Relaxed structures from a DFT study of these cases:
- an N dangling bond (backed by two Si) with added H near the interface of SiO2 on Si3N4 (model 2)
- an N dangling bond (backed by two Si) near the interface of SiO2 on Si3N4 (model 2)

They can include metastable forms and reference structures, such as a clean host or a free molecule. Learned potentials proposed many of the starting structures, and made any amorphous part.

A periodic cell (H16N81O72Si94, charge -1), relaxed in r2SCAN:
263
Lattice="11.3 0 0 0 11.3 0 -0.2279 0.9257 25.4412" pbc="T T T"
Si 1.496 0.634 0.134
O 9.848 2.149 0.076
O 3.094 3.389 0.134
O 10.494 9.235 0.14
H 6.285 5.014 0.396
H 2.393 9.215 0.661
N 7.219 5.171 0.759
O 10.657 6.538 0.807
O 2.903 0.925 0.944
Si 8.733 1.282 0.912
N 2.084 5.842 0.865
H 7.716 8.987 1.08
N 0.294 0.16 1.2
H 2.518 6.698 1.206
N 6.992 8.302 1.238
N 7.342 2.339 1.348
Si 0.18 9.676 1.403
Si 3.082 2.448 1.473
N 1.823 9.087 1.49
N 9.581 4.233 1.556
Si 7.296 6.624 1.664
Si 7.879 3.945 1.792
H 5.66 0.426 1.903
N 1.567 3.005 2.213
Si 1.727 4.819 2.204
Si 10.177 5.758 2.171
Si 6.006 1.773 2.394
N 9.23 0.849 2.508
N 4.486 2.726 2.479
N 5.824 6.671 2.502
Si 5.865 8.359 2.546
N 8.709 6.495 2.749
Si 10.804 11.397 2.779
N 4.31 8.934 2.946
N 10.809 9.731 2.924
N 0.36 5.555 3.036
H 5.281 6.023 3.04
Si 2.652 9.304 2.996
N 7.48 4.25 3.492
H 2.1 0.213 3.573
N 2.761 4.893 3.571
N 2.812 10.849 3.828
Si 1.092 2.451 3.877
Si 3.789 3.521 3.925
Si 8.464 1.225 3.991
N 6.789 1.73 3.971
N 0.286 0.939 4.108
N 1.933 8.218 4.139
N 6.466 8.912 4.12
Si 8.157 5.666 4.169
H 0.933 8.448 4.162
Si 1.211 5.081 4.479
N 2.652 2.423 4.595
Si 4.804 8.792 4.608
Si 6.705 3.323 4.721
N 0.341 3.639 4.897
N 9.179 2.443 5.057
N 5.046 3.757 5.068
N 9.557 5.452 5.205
N 7.006 6.403 5.239
N 4.238 7.212 5.201
N 8.841 11.269 5.181
Si 7.313 8.113 5.348
Si 3.346 11.133 5.449
Si 2.567 7.415 5.481
N 8.989 8.213 5.54
Si 10.075 3.835 5.606
Si 0.419 0.265 5.771
N 1.751 5.902 5.812
N 4.264 9.787 5.861
Si 9.471 9.827 5.887
N 11.207 9.907 5.94
N 4.279 1.108 6.21
Si 2.841 2.028 6.231
Si 5.52 6.702 6.158
N 1.974 0.503 6.339
Si 9.206 1.258 6.287
N 7.342 3.788 6.278
Si 9.566 6.778 6.38
N 6.247 8.215 6.733
Si 4.862 3.856 6.824
N 10.767 1.158 6.921
N 2.063 8.03 7.059
Si 0.52 8.811 7.136
N 3.188 3.471 7.164
N 11.009 7.211 7.171
Si 5.327 9.574 7.229
N 5.453 5.456 7.318
Si 1.26 6.461 7.324
N 10.175 3.811 7.424
Si 7.206 5.176 7.352
N 8.802 10.025 7.481
N 6.134 11.056 7.521
N 8.204 1.433 7.65
Si 5.03 1.065 7.723
Si 7.296 2.843 7.747
N 8.582 6.171 7.66
N 5.623 2.647 7.846
Si 10.837 2.368 8.126
H 9.044 9.295 8.14
Si 7.712 11.146 8.117
N 1.127 2.649 8.641
Si 2.364 3.797 8.608
Si 9.274 4.832 8.571
N 0.138 9.529 8.617
H 11.089 10.477 8.551
N 1.814 5.479 8.674
N 4.601 9.362 8.733
N 7.709 4.137 8.76
H 4.11 8.48 8.919
N 4.256 0.799 9.295
H 7.741 10.962 9.541
N 10.362 1.899 9.832
N 10.095 5.245 10.022
Si 4.487 10.52 9.954
N 3.215 3.428 10.146
Si 2.196 6.402 10.064
N 3.684 7.271 10.065
Si 0.72 2.163 10.242
Si 0.018 8.832 10.154
H 4.572 6.838 10.28
N 1.348 7.832 10.427
Si 3.566 1.772 10.521
N 9.748 8.116 10.602
H 7.059 8.416 10.601
N 1.942 1.15 10.81
N 3.071 10.069 10.939
Si 9.634 6.508 11.064
Si 2.886 8.4 11.114
N 7.841 1.568 11.226
N 0.216 10.176 11.169
N 5.747 10.71 11.159
H 7.228 2.368 11.341
N 0.709 3.515 11.266
Si 9.498 1.988 11.369
Si 8.265 8.664 11.386
Si 2.29 3.976 11.525
Si 10.702 4.507 11.514
N 8.596 10.334 11.459
N 2.244 5.623 11.599
O 8.055 6.305 11.617
Si 1.706 10.958 11.551
Si 7.278 11.352 11.733
Si 10.137 10.636 12.033
N 4.411 1.615 12.117
N 9.514 3.503 12.186
N 10.425 0.986 12.433
O 4.639 5.366 12.421
N 10.717 6.039 12.352
Si 5.099 11.371 12.598
N 3.241 7.873 12.703
Si 3.261 6.191 12.842
O 2.674 3.393 12.976
O 7.035 3.928 12.955
N 8.167 8.251 13.109
Si 7.806 6.577 13.265
N 1.552 11.219 13.301
Si 5.731 4.756 13.44
H 3.588 8.519 13.394
N 6.633 11.403 13.389
Si 3.921 2.544 13.51
Si 8.574 3.891 13.541
O 4.064 10.52 13.486
N 10.303 10.149 13.679
Si -0.057 11.586 13.823
O 6.37 6.186 13.951
N 8.868 5.491 14.128
Si 10.403 6.276 14.065
O 4.941 3.584 14.258
Si 9.178 9.05 14.279
Si 2.892 11.284 14.318
O 2.892 5.77 14.367
O 3.451 1.485 14.63
O 8.764 2.794 14.731
O 10.085 7.75 14.738
O 0.317 5.689 14.956
Si 6.923 11.003 15.038
O 0.076 0.917 15.279
O 8.166 9.928 15.253
Si 1.817 5.554 15.553
O 5.605 10.314 15.707
O 2.873 10.539 15.747
O 7.136 1.092 15.89
Si 8.275 2.208 16.173
O 1.884 4.053 16.163
Si 4.247 10.14 16.552
O 2.174 6.649 16.693
Si 10.969 0.88 16.851
O 9.422 1.335 16.935
O 4.042 8.587 16.919
O 7.821 3.51 17.059
O 3.031 2.013 17.333
Si 1.791 3.033 17.413
O 9.013 5.961 17.4
O 0.467 2.114 17.499
O 10.673 8.085 17.527
O 0.057 10.714 17.474
Si 2.956 7.663 17.686
Si 7.899 4.88 17.949
O 4.334 11.062 17.873
O 6.408 5.555 18.066
Si 0.244 9.271 18.244
Si 10.106 6.767 18.306
O 1.798 8.682 18.317
Si 3.762 1.137 18.47
O 0.095 5.871 18.749
O 3.944 6.772 18.659
O 1.811 3.876 18.783
O 4.958 2.062 19.037
Si 5.261 5.942 19.182
O 8.487 4.558 19.417
O 2.72 0.81 19.681
Si 0.846 4.782 19.706
O 9.393 7.302 19.668
O 10.851 9.473 19.718
O 4.691 4.564 19.819
O 8.776 2.112 20.1
Si 4.953 3.061 20.315
O 10.934 3.86 20.313
Si 9.327 3.636 20.439
O 6.022 6.739 20.38
Si 9.873 8.515 20.631
O 1.89 5.446 20.751
O 6.436 11.759 20.778
Si 7.484 1.685 20.995
O 6.432 2.951 20.981
Si 2.936 1.141 21.261
O 3.735 2.584 21.306
O 8.535 9.18 21.259
O 10.795 7.938 21.828
O 8.908 4.008 21.944
O 3.981 11.344 21.866
O 1.511 1.099 22.027
Si 5.921 6.505 21.996
Si 2.665 6.036 22.077
Si 5.572 11.321 22.125
O 4.293 6.253 22.199
O 2.115 7.552 22.17
O 8.174 1.319 22.419
O 6.108 9.85 22.388
O 1.109 9.922 22.531
O 6.64 5.191 22.568
Si 7.533 9.11 22.56
O 6.889 7.617 22.723
Si 0.818 8.352 22.669
Si 0.791 11.392 23.117
Si 7.924 4.43 23.169
O 2.147 5.044 23.239
O 5.889 0.938 23.443
O 10.483 11.526 23.38
Si 7.357 1.566 23.806
O 8.392 9.817 23.758
O 7.245 3.166 23.928
O 8.885 5.204 24.208
O 0.573 7.985 24.203
O 1.041 2.823 24.533
Si 9.375 10.942 24.482
O 1.544 11.616 24.534
Si 1.556 4.365 24.584
N 0.15 5.265 25.058
N 8.26 12.201 25.121
Si 9.861 4.674 25.427
Si 0.418 6.948 25.406

A periodic cell (H16N81O72Si94, charge +2, net moment 1 μB), relaxed in r2SCAN:
263
Lattice="11.3 0 0 0 11.3 0 -0.2279 0.9257 25.4412" pbc="T T T"
Si 1.516 0.659 0.103
O 9.865 2.139 0.105
O 3.093 3.395 0.119
H 6.511 5.058 0.107
O 10.41 9.278 0.188
H 2.359 9.193 0.693
N 7.243 5.209 0.788
O 10.67 6.548 0.808
H 7.552 9.037 0.82
Si 8.697 1.28 0.861
N 2.08 5.83 0.859
O 2.897 0.926 0.967
H 2.598 6.653 1.147
N 0.322 0.183 1.222
N 6.979 8.314 1.225
N 7.335 2.352 1.338
Si 0.191 9.726 1.313
Si 3.079 2.47 1.45
N 9.579 4.241 1.543
N 1.782 9.098 1.524
Si 7.365 6.674 1.658
Si 7.886 3.938 1.794
H 5.657 0.426 1.87
N 1.566 3.003 2.216
Si 1.729 4.818 2.196
Si 10.2 5.759 2.158
Si 5.993 1.775 2.359
N 9.198 0.831 2.492
N 4.48 2.722 2.473
N 5.904 6.675 2.537
Si 5.862 8.38 2.529
Si 10.808 0.232 2.748
N 8.742 6.506 2.751
N 4.296 8.897 2.923
N 10.739 9.778 2.898
N 0.362 5.545 3.043
Si 2.653 9.297 3.008
H 5.371 5.999 3.052
H 2.783 0.352 3.224
N 7.485 4.253 3.482
N 2.762 4.885 3.572
N 2.789 10.845 3.826
N 6.774 1.72 3.948
Si 1.111 2.451 3.877
Si 3.787 3.514 3.92
Si 8.429 1.195 3.991
N 0.246 0.964 4.115
N 6.455 8.917 4.102
Si 8.174 5.67 4.164
N 1.935 8.258 4.176
H 0.94 8.465 4.264
Si 1.223 5.08 4.486
N 2.662 2.403 4.595
Si 4.793 8.786 4.607
Si 6.683 3.307 4.682
N 0.347 3.632 4.9
N 9.123 2.471 5.105
N 5.049 3.756 5.064
N 9.556 5.448 5.217
N 7.016 6.405 5.212
N 4.239 7.195 5.184
N 8.829 11.276 5.188
Si 7.312 8.118 5.336
Si 2.576 7.415 5.505
N 8.989 8.22 5.524
Si 3.33 11.131 5.463
Si 10.107 3.853 5.644
Si 0.407 0.27 5.778
N 1.75 5.908 5.815
N 4.234 9.77 5.862
Si 9.466 9.826 5.91
N 11.203 9.908 5.92
Si 5.534 6.69 6.13
N 4.264 1.107 6.21
Si 2.824 2.024 6.247
N 7.381 3.719 6.249
N 1.959 0.498 6.347
Si 9.18 1.236 6.335
Si 9.573 6.792 6.386
N 6.236 8.208 6.706
Si 4.823 3.849 6.819
N 10.756 1.178 6.909
N 2.068 8.033 7.065
Si 0.525 8.818 7.145
N 3.171 3.475 7.16
N 11.014 7.221 7.166
Si 5.315 9.562 7.234
N 5.496 5.418 7.274
Si 1.264 6.461 7.339
N 10.174 3.811 7.436
Si 7.232 5.179 7.38
N 8.808 10.032 7.491
N 6.137 11.047 7.472
Si 5.029 1.048 7.72
N 8.195 1.41 7.698
N 8.591 6.172 7.658
N 5.633 2.651 7.804
Si 7.304 2.816 7.801
Si 7.687 11.111 8.144
Si 10.842 2.366 8.152
H 9.183 9.397 8.188
N 1.136 2.638 8.636
Si 2.361 3.798 8.629
Si 9.298 4.845 8.596
N 0.115 9.529 8.613
H 11.209 10.519 8.595
N 7.718 4.14 8.75
N 1.822 5.481 8.673
N 4.634 9.359 8.75
H 4.164 8.465 8.965
N 4.29 0.807 9.291
H 7.691 10.895 9.559
N 10.368 1.903 9.832
N 10.106 5.251 10.032
Si 4.513 10.521 9.978
N 3.228 3.433 10.141
Si 2.209 6.406 10.071
N 3.707 7.264 10.071
Si 0.026 8.831 10.167
Si 0.731 2.156 10.256
H 4.583 6.825 10.325
N 1.37 7.841 10.406
Si 3.588 1.778 10.537
N 9.764 8.12 10.599
H 7.078 8.429 10.586
N 1.963 1.147 10.801
N 3.086 10.072 10.929
Si 9.646 6.518 11.083
Si 2.902 8.405 11.122
N 7.843 1.575 11.225
N 0.236 10.181 11.164
N 5.764 10.717 11.169
N 0.722 3.523 11.255
Si 9.501 1.994 11.383
H 7.24 2.368 11.423
Si 8.275 8.672 11.389
N 8.614 10.347 11.444
Si 2.304 3.979 11.535
Si 10.714 4.509 11.536
N 2.249 5.63 11.598
O 8.067 6.321 11.611
Si 1.727 10.961 11.566
Si 7.294 11.357 11.762
Si 10.155 10.643 12.027
N 4.428 1.623 12.115
N 9.52 3.509 12.19
N 10.453 0.993 12.423
O 4.634 5.373 12.42
N 10.732 6.041 12.363
Si 5.111 11.378 12.614
N 3.244 7.88 12.705
O 7.042 3.944 12.942
Si 3.263 6.199 12.864
O 2.68 3.387 12.975
N 8.176 8.266 13.105
Si 7.808 6.593 13.266
N 1.563 11.222 13.304
Si 5.736 4.767 13.439
H 3.581 8.527 13.402
N 6.646 11.41 13.4
Si 3.934 2.549 13.521
O 4.066 10.521 13.477
Si 8.573 3.899 13.554
N 10.302 10.166 13.672
Si -0.04 11.596 13.837
O 6.371 6.199 13.939
N 8.877 5.507 14.117
Si 10.414 6.288 14.09
O 4.952 3.593 14.255
Si 9.177 9.062 14.291
Si 2.906 11.281 14.335
O 2.884 5.77 14.372
O 3.469 1.483 14.629
O 8.763 2.8 14.731
O 10.096 7.77 14.734
O 0.321 5.695 14.968
Si 6.924 11.012 15.064
O 0.084 0.92 15.287
O 8.175 9.942 15.256
Si 1.82 5.555 15.577
O 5.604 10.32 15.711
O 2.881 10.534 15.753
O 7.134 1.107 15.894
Si 8.278 2.217 16.183
O 1.886 4.049 16.162
Si 4.253 10.137 16.573
O 2.179 6.652 16.704
Si 10.971 0.883 16.866
O 9.424 1.338 16.933
O 4.047 8.585 16.933
O 7.822 3.519 17.058
O 3.036 2.014 17.33
Si 1.795 3.032 17.416
O 9.004 5.967 17.402
O 0.469 2.117 17.508
O 10.666 8.092 17.534
O 0.056 10.716 17.481
Si 2.957 7.668 17.702
O 4.333 11.065 17.888
Si 7.892 4.887 17.951
O 6.399 5.554 18.066
Si 10.099 6.772 18.307
O 1.796 8.684 18.328
Si 0.244 9.273 18.251
Si 3.758 1.142 18.474
O 0.086 5.87 18.742
O 3.938 6.774 18.68
O 1.816 3.88 18.785
O 4.952 2.064 19.056
Si 5.259 5.945 19.183
O 8.474 4.556 19.424
O 2.701 0.829 19.683
Si 0.839 4.783 19.694
O 9.389 7.298 19.677
O 10.855 9.472 19.732
O 4.699 4.574 19.847
O 8.776 2.106 20.107
Si 4.949 3.066 20.328
O 10.931 3.862 20.317
Si 9.327 3.635 20.43
O 6.032 6.744 20.381
Si 9.865 8.516 20.627
O 1.879 5.454 20.744
O 6.43 11.743 20.774
Si 7.477 1.671 20.979
O 6.428 2.937 21.007
Si 2.929 1.155 21.257
O 3.734 2.589 21.328
O 8.528 9.188 21.266
O 8.912 4.004 21.949
O 10.77 7.947 21.852
O 3.957 11.338 21.861
Si 2.665 6.052 22.044
Si 5.911 6.507 21.984
O 1.512 1.121 22.059
Si 5.547 11.311 22.105
O 4.286 6.266 22.2
O 2.107 7.562 22.168
O 8.159 1.303 22.42
O 6.089 9.846 22.401
Si 7.511 9.101 22.54
O 1.099 9.931 22.534
O 6.615 5.192 22.592
O 6.88 7.61 22.739
Si 0.809 8.358 22.652
Si 7.906 4.418 23.141
Si 0.782 11.396 23.101
O 2.145 5.069 23.229
O 5.854 0.932 23.437
O 10.473 11.524 23.405
Si 7.313 1.567 23.775
O 8.361 9.803 23.774
O 7.243 3.163 23.945
O 8.838 5.19 24.23
O 0.583 8.016 24.21
Si 9.325 10.951 24.444
O 1.043 2.838 24.53
Si 1.56 4.387 24.55
O 1.497 11.599 24.564
N 0.144 5.269 25.053
N 8.217 12.201 25.114
Si 9.859 4.668 25.395
Si 0.424 6.955 25.381

A periodic cell (H16N81O72Si94, charge +3), relaxed in r2SCAN:
263
Lattice="11.3 0 0 0 11.3 0 -0.2279 0.9257 25.4412" pbc="T T T"
Si 1.531 0.644 0.096
O 9.882 2.137 0.12
O 3.102 3.399 0.127
H 6.51 5.038 0.104
O 10.438 9.271 0.154
H 2.35 9.06 0.661
N 7.235 5.198 0.792
O 10.68 6.559 0.808
H 7.549 9.036 0.793
Si 8.711 1.267 0.861
N 2.081 5.833 0.865
O 2.905 0.919 0.977
H 2.682 6.613 1.102
N 0.342 0.171 1.232
N 6.98 8.322 1.221
Si 0.171 9.705 1.328
N 7.348 2.343 1.352
Si 3.094 2.464 1.447
N 9.575 4.253 1.537
N 1.783 9.098 1.502
Si 7.343 6.673 1.645
Si 7.882 3.936 1.797
H 5.666 0.419 1.892
Si 10.188 5.771 2.144
N 1.581 3.002 2.222
Si 1.734 4.808 2.184
Si 6.006 1.77 2.377
N 9.216 0.828 2.495
N 4.486 2.714 2.481
N 5.878 6.7 2.527
Si 5.872 8.404 2.527
N 8.729 6.511 2.741
Si 10.813 0.177 2.765
N 4.291 8.925 2.931
N 10.764 9.764 2.894
N 0.356 5.531 3.034
Si 2.632 9.287 2.987
H 5.363 6.034 3.07
H 2.857 0.346 3.2
N 7.487 4.258 3.487
N 2.762 4.88 3.568
N 2.811 10.847 3.817
Si 1.113 2.443 3.874
Si 3.8 3.512 3.922
Si 8.447 1.203 3.987
N 6.785 1.725 3.963
N 0.271 0.95 4.117
N 6.451 8.936 4.103
Si 8.172 5.677 4.163
N 1.927 8.259 4.17
H 0.92 8.431 4.209
Si 1.225 5.077 4.482
N 2.666 2.406 4.6
Si 4.795 8.791 4.616
Si 6.705 3.315 4.708
N 0.346 3.637 4.886
N 9.158 2.454 5.068
N 5.054 3.757 5.068
N 9.558 5.451 5.211
N 7.007 6.42 5.199
N 4.237 7.201 5.176
N 8.836 11.268 5.182
Si 7.314 8.126 5.332
Si 2.573 7.417 5.501
N 8.989 8.218 5.525
Si 3.338 11.132 5.477
Si 10.088 3.844 5.628
Si 0.41 0.265 5.777
N 1.747 5.912 5.809
N 4.231 9.771 5.874
Si 9.467 9.825 5.903
N 11.207 9.905 5.927
Si 5.534 6.692 6.13
N 4.265 1.107 6.229
N 1.967 0.496 6.345
Si 9.193 1.245 6.306
Si 2.827 2.036 6.251
N 7.362 3.76 6.274
Si 9.565 6.787 6.385
N 6.233 8.215 6.701
Si 4.845 3.858 6.823
N 10.764 1.172 6.91
N 2.067 8.03 7.064
Si 0.523 8.814 7.142
N 3.183 3.478 7.166
N 11.011 7.219 7.168
Si 5.317 9.56 7.244
N 5.477 5.443 7.292
Si 1.26 6.457 7.335
N 10.178 3.811 7.429
Si 7.217 5.172 7.388
N 8.806 10.023 7.489
N 6.131 11.047 7.499
Si 5.033 1.054 7.742
N 8.198 1.415 7.668
N 8.584 6.171 7.66
N 5.633 2.647 7.825
Si 7.31 2.828 7.777
Si 10.841 2.366 8.144
Si 7.702 11.122 8.136
H 9.106 9.332 8.168
N 1.138 2.636 8.636
Si 2.365 3.798 8.627
Si 9.293 4.841 8.589
N 0.127 9.532 8.615
H 11.174 10.511 8.582
N 1.819 5.479 8.671
N 7.721 4.134 8.763
N 4.63 9.352 8.759
H 4.14 8.467 8.958
N 4.278 0.802 9.304
H 7.707 10.919 9.555
N 10.367 1.903 9.83
N 10.107 5.253 10.031
Si 4.505 10.515 9.986
N 3.224 3.438 10.148
Si 2.202 6.404 10.063
N 3.702 7.258 10.086
Si 0.021 8.833 10.166
Si 0.728 2.155 10.252
H 4.593 6.83 10.302
N 1.37 7.843 10.4
Si 3.586 1.784 10.551
N 9.764 8.123 10.599
H 7.077 8.441 10.579
N 1.961 1.148 10.806
N 3.081 10.07 10.934
Si 9.638 6.52 11.076
Si 2.894 8.406 11.132
N 7.841 1.58 11.239
N 0.236 10.178 11.169
N 5.761 10.73 11.169
N 0.717 3.521 11.257
Si 9.499 1.999 11.378
H 7.235 2.376 11.417
Si 8.271 8.677 11.387
N 8.613 10.352 11.444
Si 2.3 3.978 11.541
Si 10.706 4.507 11.533
N 2.233 5.635 11.597
O 8.061 6.333 11.603
Si 1.725 10.961 11.575
Si 7.292 11.36 11.766
Si 10.155 10.648 12.025
N 4.425 1.633 12.122
N 9.514 3.511 12.188
N 10.455 0.998 12.421
O 4.615 5.384 12.424
N 10.722 6.038 12.368
Si 5.104 11.388 12.62
N 3.222 7.885 12.716
O 7.034 3.955 12.934
Si 3.247 6.204 12.88
O 2.671 3.39 12.981
N 8.17 8.274 13.102
Si 7.799 6.603 13.258
N 1.558 11.224 13.309
Si 5.726 4.774 13.437
H 3.554 8.53 13.417
N 6.642 11.406 13.4
Si 3.927 2.557 13.533
O 4.058 10.527 13.472
Si 8.562 3.897 13.552
N 10.29 10.178 13.674
Si -0.042 11.607 13.846
O 6.367 6.207 13.932
N 8.876 5.516 14.098
Si 10.415 6.295 14.104
O 4.947 3.602 14.256
Si 9.166 9.067 14.296
Si 2.903 11.283 14.345
O 2.866 5.767 14.378
O 3.465 1.485 14.632
O 8.754 2.805 14.728
O 10.095 7.781 14.73
O 0.315 5.697 14.977
Si 6.916 11.016 15.077
O 0.082 0.927 15.293
O 8.17 9.948 15.257
Si 1.813 5.551 15.598
O 5.595 10.318 15.704
O 2.878 10.529 15.755
O 7.125 1.117 15.886
Si 8.273 2.224 16.189
O 1.877 4.042 16.165
Si 4.249 10.132 16.582
O 2.18 6.65 16.714
Si 10.966 0.882 16.878
O 9.416 1.335 16.926
O 4.045 8.581 16.931
O 7.819 3.527 17.054
O 3.029 2.005 17.327
Si 1.791 3.025 17.426
O 9.008 5.966 17.399
O 0.46 2.118 17.516
O 10.67 8.088 17.533
O 0.05 10.712 17.478
Si 2.957 7.668 17.714
O 4.339 11.066 17.886
Si 7.892 4.893 17.956
O 6.401 5.562 18.067
Si 10.103 6.768 18.31
O 1.797 8.688 18.329
Si 0.243 9.271 18.255
Si 3.761 1.144 18.476
O 0.091 5.864 18.741
O 3.94 6.778 18.689
O 1.82 3.876 18.789
O 4.953 2.071 19.049
Si 5.263 5.949 19.189
O 8.478 4.556 19.423
O 2.707 0.826 19.683
Si 0.84 4.778 19.698
O 9.393 7.293 19.678
O 10.852 9.47 19.733
O 4.701 4.576 19.847
O 8.775 2.104 20.104
Si 4.952 3.069 20.327
O 10.932 3.857 20.317
Si 9.328 3.63 20.429
O 6.037 6.743 20.387
Si 9.863 8.513 20.629
O 1.88 5.447 20.749
O 6.426 11.744 20.778
Si 7.476 1.67 20.979
O 6.431 2.939 21.006
Si 2.933 1.157 21.256
O 3.736 2.592 21.325
O 8.524 9.183 21.263
O 8.913 4 21.949
O 10.769 7.948 21.856
O 3.956 11.342 21.87
Si 2.669 6.053 22.042
Si 5.914 6.506 21.99
O 1.511 1.129 22.05
Si 5.546 11.311 22.11
O 4.289 6.263 22.205
O 2.112 7.564 22.156
O 8.161 1.304 22.42
O 6.086 9.845 22.403
Si 7.508 9.1 22.538
O 1.102 9.933 22.524
O 6.615 5.19 22.603
Si 0.815 8.361 22.64
O 6.881 7.608 22.747
Si 7.908 4.414 23.14
Si 0.785 11.399 23.088
O 2.146 5.079 23.238
O 5.859 0.93 23.445
O 10.478 11.534 23.391
Si 7.318 1.565 23.776
O 8.362 9.804 23.769
O 7.255 3.161 23.958
O 8.85 5.185 24.228
O 0.605 8.014 24.205
Si 9.336 10.947 24.429
O 1.054 2.838 24.544
O 1.51 11.598 24.549
Si 1.568 4.386 24.552
N 0.154 5.269 25.072
N 8.23 12.197 25.114
Si 9.866 4.664 25.388
Si 0.43 6.961 25.373
